Simulation summary

Q: What does MVS give for LaCmBr3Cl3 [P-6, no. 174] ([11-20] axis strained uniaxially by +3%)?
A: The maximum site-projected spin moment is 6.579 Bohr magnetons.

Q: What does HSE06 give for Co7Ir intermetallic [P4/mmm, no. 123]?
A: The DOS within ~0.2 eV of E_F is 0.371 states/eV per atom, the spin polarization near the Fermi level is -41.39 % and the maximum site-projected spin moment is 2.152 Bohr magnetons.

Q: What does r2SCAN+D3(BJ) give for copper indium iodide (CuInI4) [C2/m, no. 12]?
A: The cell volume per atom is 34 Å³/atom.

Task: estimate the MGGAC result for Na2MgIBr3 [Immm, no. 71] (under an applied pressure of 1.5 GPa).
Answer: absorption edge at α = 10 μm⁻¹ 6.251 eV, reflectance at 589 nm 7.007 %, n at 589 nm 1.720, optical extinction coefficient at a wavelength of 589 nm 0.000, n at 193 nm 2.239 and optical extinction coefficient at a wavelength of 193 nm 0.189

Task: estimate the GAM result for ordered Mg0.5Hg0.5PbAs2 [I-4, no. 82] (remark: without LO-TO splitting).
Answer: highest phonon wavenumber at q = 0 (without LO–TO splitting) 244 1/cm

Q: What does LDA give for ordered Mg0.75Zn0.25S0.25Te0.75 [R3m, no. 160]?
A: The effective mass of electrons is 0.14 mₑ.

Q: What does LDA give for beryllium cadmium selenide (BeCdSe2) [I-42d, no. 122]?
A: The orientationally averaged effective hole mass (harmonic average) is 0.351 mₑ.

Task: estimate the r²SCAN result for PtNi2Pb4 intermetallic [R-3m, no. 166].
Answer: volumetric mass density 12.55 g/cm^3, ⟨d_NN⟩ 2.720 angstrom, a-axis length 4.332 angstrom, cell length c 27.86 angstrom and first-shell ⟨d⟩ at the Pb site 2.985 angstrom